Crystal	Case	Method	Remark	Result
otherwise H-saturated Ge(110)	reaction PH3(g) → PH2* + H* (dissociative adsorption) at two bonded surface atoms (bare Ge and bare Ge), 1.36 nm² simulation cell	r2SCAN+rVV10	-	zero-point correction to the activation barrier (from the adsorbed state) -0.10 eV; zero-point correction to the transition-state energy (relative to the separated reactants) -0.03 eV; zero-point correction to the adsorption energy before reaction 0.08 eV; zero-point correction to the reaction energy (from the separated reactants to the product) 0.04 eV
SiO₂ (amorphous, free surface OH: 1.4 nm⁻²)	etch step (*O)3SiF + HF(g) + HF(g) → (*O)2SiF2 + *OH + HF(g) (HF breaking the Si-O back bond, with a second HF as the proton's relay), Si center, neighbors before reaction F (1.58 Å), O (1.62 Å), O (1.64 Å) and O (1.66 Å), scission of the 1.66 Å bond, 1.45 nm² cell	r2SCAN+rVV10	a lower adsorbed state, with the proton already passed, may exist; one patch of a glass that a learned potential made; one site of one small amorphous model; the surface is metastable, as it has a lower form	zero-point correction to the activation barrier (from the adsorbed state) -0.07 eV; zero-point correction to the co-adsorption energy of both molecules before reaction 0.15 eV
clean Cu(111)	reaction MoCl4* → MoCl3* + Cl* (further dissociation; following MoCl5 → MoCl4* + Cl*; the grafted Mo is bonded to three Cu of the surface), 0.88 nm² simulation cell	r2SCAN+rVV10	the saddle may be that of another motion	zero-point correction to the activation barrier -0.01 eV
Nb(110) with 0.8 Cl per nm² on its terrace	etch step *NbOCl2 + *Cl → NbOCl3(g) (the Nb is an adatom, and takes Cl from the terrace), 1.23 nm² cell	r2SCAN+rVV10	-	zero-point correction to the activation barrier -0.01 eV; zero-point correction to the reaction energy (to the separated products) -0.02 eV
m-HfO₂(-111) surface with mixed hydroxylation, 2.3 bridging and 2.3 terminal OH per nm²	reaction O-H* + WF6 → O-WF5* + HF (first ligand exchange), 1.31 nm² simulation cell	r2SCAN+rVV10	other bonds change too; the saddle covers only part of the step	zero-point correction to the activation barrier (from the adsorbed state) -0.09 eV; zero-point correction to the transition-state energy (relative to the separated reactants) 0.01 eV
clean Si(001)-2×1, with one Sb atom in the nearest like top site that isn't bonded to the site	reaction Si2H6(g) → Si2H5* + H* (dissociative adsorption) at the two atoms of one dimer (bare Si and bare Si), 2.36 nm² cell	r2SCAN+rVV10	-	zero-point correction to the activation barrier (from the adsorbed state) -0.02 eV; zero-point correction to the transition-state energy (relative to the separated reactants) 0.00 eV; zero-point correction to the adsorption energy before reaction 0.02 eV; zero-point correction to the reaction energy (from the separated reactants to the product) 0.04 eV
(10-10) face of AlN with all outermost Al singly NH₂-terminated and all outermost N singly H-terminated	reaction N-H* + GaMe3 → N-GaMe2* + CH4 (first ligand exchange), computational cell spanning 0.93 nm^2	r2SCAN+rVV10	-	zero-point correction to the activation barrier (from the adsorbed state) -0.14 eV; zero-point correction to the transition-state energy (relative to the separated reactants) -0.07 eV; zero-point correction to the adsorption energy before reaction 0.07 eV; zero-point correction to the reaction energy (from the separated reactants to the separated products) -0.02 eV
Si(001)-(2×1) with all other surface sites capped by H	reaction Ge2H5* → GeH* + GeH4(g) (elimination from an adsorbed fragment; the group's GeH3 leaves with one of its own H atoms) at the two atoms of one dimer (Si-Ge2H5 and Si-H), 2.36 nm² simulation cell	r2SCAN+rVV10	the saddle covers only part of the step	zero-point correction to the activation barrier (from the start of the path) -0.07 eV